First-principles data

HSE06 run on α-arsenic triselenide, Mo-for-As substitution (Mo_As), 4e Wyckoff site, 3 Se neighbours, mean distance 2.43 Å finished: Mo–Se nearest-neighbour bond length for charge -1 = 2.48 Å, off-centre displacement of the Mo atom at charge -1 = 0.73 Å